Formula	Symmetry	Case	Method	CBM depth below vacuum [eV]	experiment
Cu₂GaAlO₄(112̄0)	P3̄m1	7.4 Å thick	HSE06 hybrid DFT	3.36	-
MgCdSe₂(112̄0)	P3m1	6.5 Å thick	DFT-LDA	4.08	-
zinc-blende CdS(110)	F4̄3m	6.2 Å thick	DFT (PBE)	4.07	CdS (P63mc): electron affinity = 4.5 eV (approximate value)
Mg₂AsI(112̄0)	R3m	11.2 Å thick	DFT (PBE)	3.70	-